Calculated properties

- CuAu-ordered GaAs<sub>0.5</sub>Sb<sub>0.5</sub>, -0.5% uniaxial strain along [001]: GGA-PBE average Poisson strain 0.151 %